A-site-ordered perovskite LaMn₃Cr₄O₁₂ was studied in r2SCAN+U, where its density equals 5.75 g/cm³ and its energy above competing phases equals -13 meV/atom. Co₂Al(102) (space group #123) was studied in r2SCAN, where its surface energy equals 2.43 J/m².